We ran LAK on r2SCAN geometries on an O atom (bonded to 2 In and 2 Zn; 3.66 Å from the defect) at an O vacancy (charge 0; the missing O was bonded to 2 In and 2 Zn; nearest metals Zn at 1.8 Å, In at 1.9 Å, Zn at 2.1 Å, In at 2.4 Å and Ga at 3.4 Å) in non-crystalline In–Ga–Zn oxide with [In]:[Ga]:[Zn] = 4:2:3 (remark: such values missed their lab check; a learned potential made the glass) and found that its oxygen-17 quadrupolar coupling C_Q is 1.57 MHz.
We ran RPBE//r2SCAN+rVV10 on O-adsorbed Nb(110) (θ = 1.1 O/nm², initially adsorbate-free surface) (in-plane supercell area: 0.92 nm2) (remark: r2SCAN+rVV10 missed its lab check on level shifts) and found that its WF is 4.31 eV and its shift in work function (ΔΦ) caused by the surface modification is -0.08 eV.
When the band of the Si-N stretch of NH2 bonded to Si (3 modes per cell) at the reacting site before the step N-H* + HfCp(NMe2)3 → N-Hf(C5H5)(NMe2)2* + HNMe2 on β-Si3N4(0001) with 6.0 NH2 and 6.0 NH per nm² (1.5 nm² cell) is calculated with DFT-PBEsol (remark: not checked against measurements), the out-of-plane IR intensity per cell is 54 km/mol.
We ran HISS on the Be–Cl complex (Be$_{Si}$–Cl$_{C}$) in 4H-SiC [P6$_3$mc] (h site of C, k site of Si, net magnetization 0 μB in the +1 charge state and 1 μB in the 0 charge state, +1 charge state in a metastable structure) (remark: from an extrapolated curve; such barriers missed their lab check, and real ones can be far lower) and found that its classical barrier for hole capture at charge state 0 (configuration-coordinate diagram) is 2.24 eV.
We ran DFT (r2SCAN) on N hopping between interstitial positions in fluorite CaF$_2$ (path: the lowest for long-range travel, charge -1) (remark: not checked against measurements) and found that its migration energy ΔE$_m$ is 0.58 eV.
When the band of the Si-O stretch of OH bonded to Si (mixed with the motion of the slab's own bonds; bend of OH bonded to Si; the higher in wavenumber of 2 such; 4 modes per cell) at the reacting site after the step Zn-O-H* + HfCl4 → Zn-O-HfCl3* + HCl (earlier: ZnMe2 binds at O-H and loses Me as CH4, then H2O replaces the grafted group's Me with OH, releasing CH4) on α-cristobalite SiO2(101) with 4.9 single silanols per nm² (1.6 nm² cell) is calculated with rev-vdW-DF2 (remark: such values missed their lab check in r2SCAN+rVV10; the product may have lower forms), the intensity-weighted mean harmonic frequency is 917 cm-1.
When a bilayer of boron phosphide on WSSe (Se-W-S from the bottom) in AbA Cb stacking (stacking order: bottom → top, anions: uppercase, in-plane lattices: strained to match) is calculated with HSE06 on r2SCAN+rVV10 geometries (remark: not checked against measurements), the vacuum-aligned VBM at K (upper-side vacuum) is -5.491 eV, the proportion of the valence-band-edge state localised in layer 1 from the bottom is 13 %, the proportion of the valence-band-edge state localised in layer 2 from the bottom is 87 %, the conduction band edge at K with respect to the vacuum level above the slab is -4.145 eV, the contribution of layer 1 from the bottom to the conduction band minimum is 2 % and the contribution of layer 2 from the bottom to the conduction band minimum is 98 %.
We ran DFT (r2SCAN) on C on O's site next to Zn on Al's site in alpha-Al2O3 [R-3c] (charge +1, atom: Zn with 5 O at 1.86 to 2.32 Å and 1 C at 2.01 Å, part of the defect) and found that its net Bader charge on Zn in the ground state is 1.26 e.